Calculated properties

We ran rigid-ion Morse (force field) on ordered MnZr0.5Ti0.5O3 in R3, No. 146 (under uniaxial strain of +0.5% in the [1-100] direction) and found that its strain-induced change in total energy is 0.201 meV per atom and its applied uniaxial stress (σ > 0 for tension) is 1.047 GPa. We ran PET-OMat-S (machine-learned potential) on ordered W0.2Mo0.8 in I4/m, No. 87 ((100)-plane biaxial strain: +1%) and found that its strain-induced change in total energy is 4.256 meV per atom and its mean in-plane normal stress in the tension-positive convention is 4.256 GPa. We ran PBEsol on ordered HfSn0.5Ge0.5O4 in Immm, No. 71 ((100)-plane biaxial strain: -0.5%) and found that its strain-induced change in total energy is 0.655 meV per atom and its mean in-plane normal stress in the tension-positive convention is -1.829 GPa. We ran CHGNet 0.3.0 (machine-learned potential) on BaZnO2 in P3121 (+0.75% biaxial strain in the (0001) plane) and found that its strain-induced change in total energy is 0.614 meV per atom and its mean in-plane normal stress in the tension-positive convention is 0.757 GPa. When ScInN2 in R-3m (+2% biaxial strain in the (0001) plane) is calculated with PBE, the strain-induced change in total energy is 11.65 meV per atom and the mean in-plane normal stress in the tension-positive convention is 7.638 GPa. When B20 RuSi ((001)-plane biaxial strain: +1.5%) is calculated with CHGNet 0.3.0 (machine-learned potential), the strain-induced change in total energy is -8.130 meV per atom and the mean in-plane normal stress in the tension-positive convention is 0.390 GPa. When NaLiTiCoO4 in Cm, No. 8 (sheared by +4.5% between the [001] and [010] axes) is calculated with SevenNet-l3i5 (machine-learned potential), the strain-induced change in total energy is 2.800 meV per atom and the shear component of the stress tensor is 2.047 GPa. We ran MACE-MPA-0 (machine-learned potential) on In2GaAlO6 in P-6m2 (+3% uniaxial strain along [11-20]) and found that its strain-induced change in total energy is 5.221 meV per atom and its applied uniaxial stress (σ > 0 for tension) is 4.746 GPa. When ordered Sn0.4Si0.6C in Cm, No. 8 (under uniaxial strain of +2.4% in the [010] direction) is calculated with MACE-MPA-0 (machine-learned potential), the strain-induced change in total energy is 5.925 meV per atom and the applied uniaxial stress (σ > 0 for tension) is 6.186 GPa. We ran PET-OMat-S (machine-learned potential) on VNbCN in P3m1, No. 156 ((11-20)-plane biaxial strain: -1.5%) and found that its strain-induced change in total energy is 8.065 meV per atom and its mean in-plane normal stress in the tension-positive convention is -8.873 GPa. We ran PET-OMAD-S (machine-learned potential) on Zr5Sn3Se in P63/mcm, No. 193 ((0001)-plane biaxial strain: -1.6%) and found that its strain-induced change in total energy is 8.617 meV per atom and its mean in-plane normal stress in the tension-positive convention is -4.233 GPa. When AlBN2 in Pmc21, No. 26 (uniaxial [100] strain of +3%, laterally clamped) is calculated with LDA, the strain-induced change in total energy is 10.78 meV per atom and the applied uniaxial stress (σ > 0 for tension) is 14.19 GPa. When ordered Sc0.4In0.2Al0.4N in R-3m, No. 166 (uniaxial [0001] strain of +2%, laterally clamped) is calculated with MACE-MPA-0 (machine-learned potential), the strain-induced change in total energy is 5.152 meV per atom and the applied uniaxial stress (σ > 0 for tension) is 7.718 GPa. When MnS in Cmc21 (+1.5% uniaxial strain along [100], other dimensions held) is calculated with PET-OMat-S+D3(BJ) (machine-learned potential) (remark: doubtful), the strain-induced change in total energy is 1.064 meV per atom and the applied uniaxial stress (σ > 0 for tension) is 1.057 GPa. When Ba3HfTi2O9 in Pmm2, No. 25 (uniaxial [010] strain of +1.6%, laterally clamped) is calculated with PBE, the strain-induced change in total energy is 2.694 meV per atom and the applied uniaxial stress (σ > 0 for tension) is 4.150 GPa. When HfWCo in Fmmm, No. 69 ((100)-plane biaxial strain: +1.5%, cell clamped out of plane) is calculated with CHGNet 0.3.0 (machine-learned potential), the strain-induced change in total energy is 9.954 meV per atom and the mean in-plane normal stress in the tension-positive convention is 6.913 GPa.